Calculations on the reaction O-Ge(OEt)3* + H2O → O-Ge(OH)(OEt)2* + EtOH (co-reactant's ligand exchange; following O-H* + Ge(OEt)4 → O-Ge(OEt)3* + EtOH; the grafted Ge is bonded to one O of the surface) on α-cristobalite SiO2(101) with 4.9 single silanols per nm² (1.63 nm² cell) with rev-vdW-DF2//r2SCAN+rVV10 (remark: not checked against measurements) yield a binding energy of the reactant to the surface (negative if bound) of -0.72 eV, a reaction energy after byproduct desorption, relative to the separated reactants of 0.38 eV, a reaction energy at the best site found, after byproduct desorption and relative to the separated reactants of 0.16 eV, an energy of the adsorbed products relative to the separated reactants, prior to desorption of -0.46 eV and a ΔE for desorption of the volatile product of 0.84 eV.
Calculations on the reaction N-H* + Si2H6 → N-SiH2(SiH3)* + H2 (first ligand exchange) on (0001) surface of β-Si3N4 covered with NH2 (6.0 nm⁻²) and NH (6.0 nm⁻²) (1.50 nm² supercell) with r2SCAN+rVV10 (remark: not checked against measurements) yield a binding energy of the reactant to the surface (negative if bound) of -0.35 eV, a reaction energy after byproduct desorption, relative to the separated reactants of -0.63 eV, an energy of the adsorbed products relative to the separated reactants, prior to desorption of -0.68 eV and a ΔE for desorption of the volatile product of 0.05 eV.
With HSE06-D3(BJ)//r2SCAN+rVV10, we obtain for the etch step (*Ge)(*GeF)GeF2 + H2O(g) → (*Ge)GeF2(OH) + *GeHF (H2O breaking the Ge-Ge chain bond; once the site has reacted with 1 F2) on Ge(110):F (1 F per top Ge) (1.36 nm² surface cell) (remark: not checked against measurements) an adsorption energy ΔE_ads of the unreacted species (more negative = more strongly bound) of -0.63 eV and a product energy relative to the separated reactants of -0.31 eV.
Calculations on the reaction AlCl3 → AlCl2* + Cl* (dissociative adsorption) on bare Si(100)-p(2×2) with buckled dimers (1.18 nm² supercell) with r2SCAN+rVV10 (remark: not checked against measurements) yield a binding energy of the reactant to the surface (negative if bound) of -2.21 eV, a reaction energy ΔE (separated reactants → product) of -2.08 eV and a reaction energy from the separated reactants to the product, at the best site found of -2.30 eV.